Task: estimate the DFT-r2SCAN result for B₄NbTi₃ (Cm, monoclinic).
Answer: average distance d_avg from Nb to the 7 nearest atoms 2.405 Å and average distance d_avg from Ti to the 7 nearest atoms 2.397 Å